Computed values

α-cristobalite SiO$_{2}$(101) slab bearing 4.9 single silanols (≡Si-OH) per square nanometer of surface, band of the twist of CH2 bonded to C and N (mixed with the rock of CH3 bonded to C; one mode per cell) at the reacting site after the step O-SiMe3* + SiH2(NEt2)2 → O-SiH2(NEt2)* + SiMe3(NEt2) (earlier: SiMe3(NMe2) binds at O-H and loses NMe2 as HNMe2), cell area 1.6 nm² by DFT (PBEsol) (remark: not checked against measurements; the product may have lower forms) -> integrated IR absorption intensity per cell, polarised along the surface normal 3.6 km/mol